formula; case; theory; remark; result
O interstitial in amorphous In-Ga-Zn-O (In:Ga:Zn = 3:2:1); at a site where it rests at charge 0 as a peroxide ion, with O bonded to In at 2.28 Å, In at 2.43 Å, In at 2.49 Å, and O bonded to In at 2.14 Å, In at 2.20 Å, In at 2.43 Å, Fermi level at the conduction band minimum, against ½O2; HSE06 (relaxed in HSE06); "a learned potential made the glass; not checked against measurements, and a related check on crystals missed; one site in one model; a lower form of another sort isn't counted"; formation energy of the defect in the -1 charge state 0.15 eV
zinc blende SiC; point defect Ag_Si, most favourable atomic arrangement for each defect charge; DD-r2SCAN; not checked against measurements; one third of the trace of the isotropic elastic dipole tensor, Tr(P)/3, in the 0 charge state (positive if the defect expands the lattice) 12.8 eV